{"compound": "amorphous ZrO2-doped SiO2 (5 mol% ZrO2)", "method": "r2SCAN+rVV10", "remark": "a learned potential made the glass", "gravimetric density [g cm⁻³]": 2.352, "E [GPa]": 66.4, "average cation CN": 4.04, "average bond length [Å]": 1.644, "E_form [eV per atom]": -2.98}